DFT results

| Crystal | Symmetry | Functional | Result | experimental value |
|---|---|---|---|---|
| K2Ba6Cd7Sn9Ge30 | R3 | r²SCAN+rVV10 | density 5.79 g/cm³; energy relative to competing phases 36 meV per atom; E_coh 3.53 eV per atom | - |
| Zr3Ta2Si3O | P63/mcm | r2SCAN | density 8.68 g/cm³; energy relative to competing phases -4 meV per atom; DOS at the Fermi level 0.35 per eV per atom | - |
| Nd4TaN5 | C2/m | r2SCAN | density 9.00 g/cm³; energy relative to competing phases 57 meV per atom; DOS at the Fermi level 0.22 per eV per atom | - |
| CuHg2AlS4 | I-4 | r2SCAN | density 5.90 g/cm³; energy relative to competing phases 16 meV per atom; E_coh 3.12 eV per atom | - |
| CaAl3SiCON3 | R3m | r2SCAN | density 3.28 g/cm³; E_coh 5.84 eV per atom | - |
| AlB2-type BaGa2 | - | r2SCAN | density 5.31 g/cm³; energy relative to competing phases -52 meV per atom; E_coh 3.15 eV per atom; DOS at the Fermi level 0.61 per eV per atom | - |
| Al2Zr2GeO6(BO3)2 | C2 | r2SCAN | density 4.70 g/cm³; energy relative to competing phases 83 meV per atom; E_coh 6.58 eV per atom | - |
| Ca2Y3N4 | R-3m | r2SCAN | density 4.25 g/cm³; energy relative to competing phases 9 meV per atom; E_coh 5.56 eV per atom; DOS at the Fermi level 0.08 per eV per atom | - |
| 2H-YCuO2 | P63/mmc | r²SCAN+U | density 4.99 g/cm³; energy relative to competing phases 15 meV per atom | - |
| GdNbO3 | Pca21 | r2SCAN | density 7.56 g/cm³; energy relative to competing phases -35 meV per atom; E_coh 7.04 eV per atom | - |
| Co2TeO6 | P42/mnm | r2SCAN | density 6.60 g/cm³; energy relative to competing phases -41 meV per atom; E_coh 4.39 eV per atom | - |
| Ag | Pnnm | r2SCAN | density 10.27 g/cm³; energy relative to competing phases 24 meV per atom; E_coh 2.85 eV per atom; DOS at the Fermi level 0.27 per eV per atom | Ag (fcc, Fm-3m): cohesive energy = 284.6 kJ/mol, or 2.95 eV per atom; Ag (phase not stated): density = 10.5 g/cm³ (293 K, cubic) |
| Zn4B6O12S | I-43m | r2SCAN | density 4.13 g/cm³; energy relative to competing phases -28 meV per atom; E_coh 5.74 eV per atom | - |
| Tl2PdAs4Se8 | P-1 | r²SCAN+rVV10 | density 5.99 g/cm³; energy relative to competing phases 25 meV per atom; E_coh 3.10 eV per atom | - |
| CuCo4InSe8 | F-43m | r2SCAN | density 6.52 g/cm³; energy relative to competing phases 29 meV per atom; E_coh 3.63 eV per atom | - |
| BaW2O6 | C2/m | r²SCAN+U | density 7.08 g/cm³; energy relative to competing phases 68 meV per atom | - |
| MgZrN2 | R-3m | r2SCAN | density 5.21 g/cm³; energy relative to competing phases 12 meV per atom; E_coh 5.84 eV per atom | - |
| Cu12Al3Si4 | I-43d | r2SCAN | density 6.81 g/cm³; energy relative to competing phases 127 meV per atom; E_coh 4.03 eV per atom; DOS at the Fermi level 0.32 per eV per atom | - |
| CaMo6S8 | P-1 | r2SCAN | density 5.14 g/cm³; E_coh 5.00 eV per atom; DOS at the Fermi level 0.342 per eV per atom | - |
| Sr6HoSc(BO3)6 | R-3 | r2SCAN | density 4.52 g/cm³; energy relative to competing phases -8 meV per atom | - |
| BaSrSi | Pnma | r2SCAN | density 3.87 g/cm³; energy relative to competing phases -16 meV per atom; E_coh 3.31 eV per atom | - |
| B2 MnNi | Pm-3m | r2SCAN | density 7.57 g/cm³; energy relative to competing phases -65 meV per atom; E_coh 4.23 eV per atom; DOS at the Fermi level 0.51 per eV per atom | - |
| NiP4F12 | I-43m | r²SCAN+rVV10 | density 2.32 g/cm³; energy relative to competing phases 21 meV per atom; E_coh 4.23 eV per atom | - |
| Sc2SbTe | R-3m | r²SCAN+rVV10 | density 5.59 g/cm³; energy relative to competing phases 34 meV per atom; E_coh 4.68 eV per atom; DOS at the Fermi level 0.52 per eV per atom | - |
| Cu3Mg2SbO6 | R-3c | r2SCAN | density 5.34 g/cm³; energy relative to competing phases -23 meV per atom; E_coh 4.59 eV per atom | - |
| Mg2HgCdS4 | I-42m | r2SCAN | density 4.23 g/cm³; energy relative to competing phases 26 meV per atom; E_coh 3.16 eV per atom | - |
| LaBi2Te4I | P3m1 | optB86b-vdW | density 6.61 g/cm³; energy relative to competing phases 101 meV per atom | - |
| HgSnAs2 | I-42d | r2SCAN | density 6.81 g/cm³; energy relative to competing phases -5 meV per atom; DOS at the Fermi level 0.01 per eV per atom | - |
| LiNi3O4 | Pm-3m | r2SCAN | density 6.06 g/cm³; energy relative to competing phases 75 meV per atom; E_coh 4.65 eV per atom; DOS at the Fermi level 0.28 per eV per atom | - |
| Hf3Ti2PbB8 | P-6m2 | r2SCAN | density 9.92 g/cm³; energy relative to competing phases 47 meV per atom; E_coh 6.69 eV per atom; DOS at the Fermi level 0.14 per eV per atom | - |
| La3AuIn2Se8 | I-42d | r2SCAN | density 6.19 g/cm³; energy relative to competing phases 66 meV per atom; E_coh 4.33 eV per atom | - |
| Tl2In10Sn3Te19 | C2 | r²SCAN+rVV10 | density 5.95 g/cm³; energy relative to competing phases 31 meV per atom; E_coh 3.00 eV per atom | - |